Simulation summary

crystal; symmetry; system; functional; calculated VBM–CBM gap [eV]
In3Al2PSb4; Cm; -; DD-RSH-CAM; 0.8
delafossite LaCuO2; -; +1.6% biaxial strain in the (10-10) plane, other dimensions held; DD-r2SCANH+SOC; 4.5
monoclinic Cd2Hg3ZnS6; Cm; at 4 GPa; r2SCANh; 1.3
tetragonal K2LiAg3V2O8; P-4; +1% biaxial strain in the (001) plane; GW (G₀W₀@r2SCAN); 3.4
Ba2LaNbO6; C2/m; -1.5% uniaxial strain along [010]; B1WC; 4.5
CoNiAl2; P21/m; on the lattice of CoNiSi2; DFT-PBEsol; 0.0
InAl2P2As; P3m1; on the lattice of GaAl2P2As; DFT-HSE06; 1.3
triclinic C6H8I4Hg2N2; P-1; at 4 GPa; HSE12; 2.9
Ge3Bi2S6; R3m; at 0.5 GPa; vdW-DF; 0.0
InGa2Al4N7; R3m; -; DFT-r2SCAN; 1.7
rhombohedral CeCdPO; R-3m; -; BEEF-vdW; 0.0
monoclinic TaNb2Se6H3; Cc; -; B1WC; 2.3